DFT results

zinc tin antimonide (ZnSnSb2) (space group P-4m2)
functional: PBE
lowest q = 0 optical phonon frequency ν_opt (minus sign if imaginary): 42.16 cm⁻¹

NaAu (space group Fd-3m)
functional: PBEsol
lowest q = 0 optical phonon frequency ν_opt (minus sign if imaginary): 85.22 cm⁻¹

Ga2Al2PAs3 (space group Amm2)
functional: PBEsol
lowest q = 0 optical phonon frequency ν_opt (minus sign if imaginary): 58.43 cm⁻¹

Zr2Ta5C7 (space group C2/m)
functional: PBEsol
lowest q = 0 optical phonon frequency ν_opt (minus sign if imaginary): 106.1 cm⁻¹

1T-platinum diselenide (space group P-3m1), +2.4% biaxial strain in the (0001) plane
functional: optB88-vdW
remark: doubtful: it relaxed to a cell whose proportions differ from the given one's by over 8%
lowest q = 0 optical phonon frequency ν_opt (minus sign if imaginary): 153.3 cm⁻¹

zirconium germanate (ZrGeO4) (space group Cmmm)
functional: PET-MAD-S 1.6 (machine-learned potential)
lowest q = 0 optical phonon frequency ν_opt (minus sign if imaginary): 139.6 cm⁻¹

SrCaAsI (space group Pmm2)
functional: PBEsol
lowest q = 0 optical phonon frequency ν_opt (minus sign if imaginary): 29.09 cm⁻¹

InGa3P2Sb2 (space group Pm)
functional: MACE-MPA-0 (machine-learned potential)
lowest q = 0 optical phonon frequency ν_opt (minus sign if imaginary): 41.58 cm⁻¹